Computed values

Li<sub>2</sub>PdF<sub>3</sub>Cl (#38) was studied in WC, where its volume equals 13.9 Å³ per atom.

Within r2SCAN meta-GGA, Ca<sub>2</sub>Fe<sub>4</sub>B<sub>4</sub>ON (#65) is found to have a net magnetic moment of 0.48 μB per atom.